Computed values

Task: estimate the PBE+U result for Gd2Pd2Cd intermetallic (space group P4/mbm, no. 127).
Answer: maximum site-projected spin moment 6.980 μB